## ordered Ge₀.₇₅Si₀.₂₅ [P3m1, trigonal], neutral silicon-on-germanium antisite defect (Si_Ge) (site 6 of 6), 32-atom cell, Si-rich
RPBE results
remark: doubtful: it includes the strain energy of another functional's geometry
defect formation energy: 0.03 eV

## Si₂CGe [Pmm2, orthorhombic], neutral germanium self-interstitial (Geᵢ), 32-atom cell, from the pure elements
GGA-PBEsol results
remark: doubtful
defect formation energy: 0.94 eV

## BaCuB₂O₅ [C2, monoclinic], neutral interstitial hydrogen atom (Hᵢ), 27-atom cell, from the pure elements
optB88-vdW results
remark: doubtful: it includes the strain energy of another functional's geometry
defect formation energy: -0.55 eV

## BaS2 [C2/c], neutral O interstitial, 24-atom cell, S-rich
r²SCAN results
defect formation energy: -1.13 eV

## wurtzite zinc telluride, neutral tellurium vacancy (V_Te), 36-atom cell, Zn-rich
GGA-PBE results
defect formation energy: 1.98 eV

## ordered Sn₀.₂₅Si₀.₂₅Ge₀.₅ [R3m, rhombohedral], neutral germanium self-interstitial (Geᵢ), 28-atom cell, from the pure elements
GGA-PBE results
remark: doubtful: it includes the strain energy of another functional's geometry
defect formation energy: 2.58 eV

## ordered WSe₁.₇₅Te₀.₂₅ [Cm, monoclinic], neutral selenium-on-tungsten antisite defect (Se_W) (site 4 of 4), 24-atom cell, from the pure elements
PET-OMAD-S (machine-learned potential) results
remark: doubtful: it includes the strain energy of another functional's geometry
defect formation energy: 3.90 eV

## ordered Zr₀.₅Ti₀.₅Si₂ [Amm2, orthorhombic], neutral silicon vacancy (V_Si) (site 3 of 4), 30-atom cell, from the pure elements
GGA-PBEsol results
defect formation energy: 1.74 eV